DFT results

When neutral V(Ba) (next to 2 Cu, 2 Ge and 8 Si) in Ba2CuGeSi2 (Fmmm) (supercell of 24 atoms) is calculated with DFT-r2SCAN, the electronic DOS in a window of about ±0.4 eV centered on the Fermi energy is 0.390 states/eV per atom.

We ran HISS on 1T-niobium(IV) sulfide and found that its electronic DOS in a window of about ±0.4 eV centered on the Fermi energy is 0.435 states/eV per atom.

We ran r²SCAN+D3(BJ) on C(N) in Ti4N (Cmmm) (1 out of 6) and found that its electronic DOS in a window of about ±0.4 eV centered on the Fermi energy is 0.780 states/eV per atom.

We ran MS-PBEl on neutral V(Bi) in Ba5Bi2P (P-1) (supercell of 32 atoms) and found that its electronic DOS in a window of about ±0.4 eV centered on the Fermi energy is 0.636 states/eV per atom.